r²SCAN run on Y2CoS2Te2O14 in P-1 finished: largest spin moment on one atom = 2.640 μB
r²SCAN run on NiBa3O4 in R-3c, #167, Ir atom occupying a Ni lattice site (Ir_{Ni}), 1-in-4 replacement (remark: doubtful: the run may have ended in a false, metastable or unconverged electronic or spin state) finished: largest spin moment on one atom = 1.401 μB